{"formula": "van der Waals bilayer of WSSe in AbA BcB registry with the Se sides of its two Se-W-S layers facing each other", "case": "at +2% biaxial strain, sites lettered from the bottom, anions in capitals", "xc": "optB86b-vdW", "remark": "not checked against measurements", "vacuum-aligned VBM (upper-side vacuum) [eV]": -5.732, "CB edge position vs. top vacuum level [eV]": -4.555}